DFT results

Task: estimate the r2SCAN result for MoV2TaO6 (space group #146) ((0001) biaxial strain, ε = +1.6%).
Answer: out-of-plane strain ε⊥ for the (0001) orientation -1.839 %

Task: estimate the r2SCAN result for In2Ga2PSb3 (space group P3m1) (-0.8% biaxial strain in the (0001) plane).
Answer: out-of-plane strain ε⊥ for the (0001) orientation 0.359 %

Task: estimate the r2SCAN result for Hg3Zn5S6Se2 (space group P3m1) (+0.8% biaxial strain in the (0001) plane).
Answer: out-of-plane strain ε⊥ for the (0001) orientation -0.577 %

Q: What does r2SCAN give for hexagonal zirconium(II) oxide ((0001) biaxial strain, ε = +1%)?
A: The out-of-plane strain ε⊥ for the (0001) orientation is -0.699 %.

Task: estimate the PBEsol result for SnPt2U (space group #194) ((0001) biaxial strain, ε = +0.8%).
Answer: out-of-plane strain ε⊥ for the (0001) orientation -1.217 %

Q: What does r2SCAN give for Fe3Cr5Mn3Si5 (space group #160) ((0001) biaxial strain, ε = +3%) (remark: doubtful)?
A: The out-of-plane strain ε⊥ for the (0001) orientation is -1.133 %.

Q: What does r2SCAN+D3(BJ) give for Zr4S2Se5Te (space group #156) ((0001) biaxial strain, ε = +0.75%)?
A: The out-of-plane strain ε⊥ for the (0001) orientation is -0.364 %.

Task: estimate the r2SCAN+D3(BJ) result for MoTiS4 (space group #187) ((0001) biaxial strain, ε = -1%).
Answer: out-of-plane strain ε⊥ for the (0001) orientation 0.371 %

Task: estimate the r2SCAN+D3(BJ) result for Ga8Te3Se5 (space group #156) ((0001) biaxial strain, ε = +1.5%).
Answer: out-of-plane strain ε⊥ for the (0001) orientation -0.786 %

Task: estimate the HSE06 result for VMnKF6 (space group #149) ((0001) biaxial strain, ε = -3%).
Answer: out-of-plane strain ε⊥ for the (0001) orientation 3.855 %

Q: What does r2SCAN give for Nb3GeO6 (space group #182) ((0001) biaxial strain, ε = -0.8%)?
A: The out-of-plane strain ε⊥ for the (0001) orientation is 0.274 %.

Q: What does PBEsol give for NiPdMn2Sb2 (space group #160) ((0001) biaxial strain, ε = +1%)?
A: The out-of-plane strain ε⊥ for the (0001) orientation is -0.967 %.